DFT-PBE run on rhombohedral ordered In0.5Al0.5GaO3 (space group R3) finished: C44 = 68.09 GPa, ω_max(Γ) of the simulation cell = 642.1 cm^-1, mixing energy relative to InAl3O6 and InGa3O6 in the R3 structure = 1.177 meV/atom, isotropic Poisson ratio (VRH) = 0.309, longitudinal acoustic velocity (polycrystalline average) = 7.029 km s⁻¹, v_t (polycrystal) = 3.693 km s⁻¹